{"formula": "orthorhombic Mo3NP", "sg": "Cmcm", "case": "lattice parameters set to Cr3NP values", "xc": "PBEsol", "mean nearest-neighbour distance [Å]": 2.019, "mean Mo-site bond distance (CN = 2) [Å]": 1.974}
{"formula": "trigonal BaMoPO6", "sg": "P-31c", "case": "lattice parameters set to BaMoAsO6 values", "xc": "r2SCAN", "mean nearest-neighbour distance [Å]": 1.887, "mean P-site bond distance (CN = 6) [Å]": 1.745}
{"formula": "tetragonal Mo2Mn", "sg": "I4/mmm", "case": "lattice parameters set to Nb2Mn values", "xc": "r2SCAN", "mean nearest-neighbour distance [Å]": 2.687, "mean Mo-site bond distance (CN = 14) [Å]": 2.901}
{"formula": "zinc-blende HgSe", "sg": "F-43m", "case": "+3% [001]/[110] shear strain", "xc": "r2SCAN", "mean nearest-neighbour distance [Å]": 2.681, "minimum distance from Se to its nearest neighbors [Å]": 2.681, "longest Se–X distance (X = first-shell neighbor) [Å]": 2.683}
{"formula": "Sn6GeSi3", "sg": "R3m", "case": "+3% biaxial strain in the (0001) plane, other dimensions held", "xc": "r2SCAN", "mean nearest-neighbour distance [Å]": 2.648, "minimum distance from Si to its nearest neighbors [Å]": 2.425, "longest Si–X distance (X = first-shell neighbor) [Å]": 2.707}
{"formula": "tetragonal ZrCu6Al", "sg": "P4/mmm", "case": "lattice parameters set to ZrPt6Al values", "xc": "r2SCAN", "mean nearest-neighbour distance [Å]": 2.738, "mean Cu-site bond distance (CN = 12) [Å]": 2.800}
{"formula": "1T-Li2NiO2", "case": "120° magnetic spiral", "xc": "PBEsol", "mean nearest-neighbour distance [Å]": 1.935}
{"formula": "trigonal Ge3Sn8C", "sg": "P3m1", "case": "(0001) plane strained biaxially by +3%, remaining dimensions unchanged", "xc": "r2SCAN", "mean nearest-neighbour distance [Å]": 2.599, "minimum distance from Sn to its nearest neighbors [Å]": 2.636, "longest Sn–X distance (X = first-shell neighbor) [Å]": 2.871}
{"formula": "Ti2Co3NiSiGe3", "sg": "P1", "case": "+2% uniaxial strain along [100], other dimensions held", "xc": "r2SCAN", "mean nearest-neighbour distance [Å]": 2.350, "minimum distance from Ti to its nearest neighbors [Å]": 2.788, "longest Ti–X distance (X = first-shell neighbor) [Å]": 3.243}
{"formula": "tetragonal TiVO4", "sg": "I-4m2", "case": "lattice parameters set to TiNbO4 values", "xc": "r2SCAN", "mean nearest-neighbour distance [Å]": 1.981, "mean V-site bond distance (CN = 6) [Å]": 1.987}
{"formula": "monoclinic NiCu9", "sg": "Cm", "case": "-3% [001] uniaxial strain, lateral dimensions fixed", "xc": "r2SCAN", "mean nearest-neighbour distance [Å]": 2.466, "minimum distance from Cu to its nearest neighbors [Å]": 2.458, "longest Cu–X distance (X = first-shell neighbor) [Å]": 2.571}
{"formula": "trigonal AlGeTe3", "sg": "P-31m", "case": "lattice parameters set to InGeTe3 values", "xc": "r²SCAN+rVV10", "mean nearest-neighbour distance [Å]": 2.628, "mean Al-site bond distance (CN = 6) [Å]": 2.884}
{"formula": "La4Al2O", "sg": "I4/mmm", "case": "+1.2% shear strain between [110] and [001]", "xc": "r2SCAN", "mean nearest-neighbour distance [Å]": 2.808, "minimum distance from Al to its nearest neighbors [Å]": 3.193, "longest Al–X distance (X = first-shell neighbor) [Å]": 3.549}
{"formula": "orthorhombic Bi2TeO6", "sg": "Cmce", "case": "+2% [010] uniaxial strain, lateral dimensions fixed", "xc": "r2SCAN", "mean nearest-neighbour distance [Å]": 2.058, "minimum distance from Te to its nearest neighbors [Å]": 1.878, "longest Te–X distance (X = first-shell neighbor) [Å]": 1.963}
{"formula": "trigonal CuNi2In2", "sg": "P-3m1", "case": "lattice parameters set to CuAu2In2 values", "xc": "r2SCAN", "mean nearest-neighbour distance [Å]": 2.630, "mean Ni-site bond distance (CN = 11) [Å]": 2.844}
{"formula": "monoclinic Na6CrFeSi2C2O14", "sg": "Pm", "case": "+1.5% [010]/[100] shear strain", "xc": "HSE06", "remark": "not the ground state", "mean nearest-neighbour distance [Å]": 1.693, "minimum distance from C to its nearest neighbors [Å]": 1.262, "longest C–X distance (X = first-shell neighbor) [Å]": 1.290}
{"formula": "monoclinic Mg2Ge2Se3Te3", "sg": "Cm", "case": "(001) plane strained biaxially by +2%, remaining dimensions unchanged", "xc": "r²SCAN+rVV10", "mean nearest-neighbour distance [Å]": 2.648, "minimum distance from Se to its nearest neighbors [Å]": 2.561, "longest Se–X distance (X = first-shell neighbor) [Å]": 3.498}
{"formula": "NiRhPdGa", "sg": "F-43m", "case": "+2% biaxial strain in the (001) plane, other dimensions held", "xc": "PBEsol", "mean nearest-neighbour distance [Å]": 2.601, "minimum distance from Pd to its nearest neighbors [Å]": 2.601, "longest Pd–X distance (X = first-shell neighbor) [Å]": 2.601}
{"formula": "triclinic RhCoNi2Pt2", "sg": "P1", "case": "lattice parameters set to RhCoNi2Ag2 values", "xc": "PBEsol", "mean nearest-neighbour distance [Å]": 2.546, "mean Pt-site bond distance (CN = 12) [Å]": 2.686}
{"formula": "orthorhombic CaCdCu4O6", "sg": "Pmm2", "case": "(001) plane strained biaxially by +1%, remaining dimensions unchanged", "xc": "r2SCAN", "mean nearest-neighbour distance [Å]": 1.943, "minimum distance from O to its nearest neighbors [Å]": 1.869, "longest O–X distance (X = first-shell neighbor) [Å]": 2.040}
{"formula": "PbCO3", "sg": "Pmmn", "case": "on the lattice of BaCO3", "xc": "HSE06", "mean nearest-neighbour distance [Å]": 1.527, "mean Pb-site bond distance (CN = 16) [Å]": 2.981}
{"formula": "orthorhombic CuIrAl10", "sg": "Pmmm", "case": "+4.5% [010]/[001] shear strain", "xc": "r2SCAN", "mean nearest-neighbour distance [Å]": 2.676, "minimum distance from Cu to its nearest neighbors [Å]": 2.558, "longest Cu–X distance (X = first-shell neighbor) [Å]": 2.843}
{"formula": "trigonal CoAu3Al4", "sg": "P-3m1", "case": "lattice parameters set to CoAu3Sn4 values", "xc": "r2SCAN", "mean nearest-neighbour distance [Å]": 2.669, "d_avg (Al site to first-shell neighbours) [Å]": 2.826}
{"formula": "orthorhombic MnNi7", "sg": "Cmmm", "case": "lattice parameters set to MnPd7 values", "xc": "PBEsol", "mean nearest-neighbour distance [Å]": 2.637, "mean Ni-site bond distance (CN = 12) [Å]": 2.727}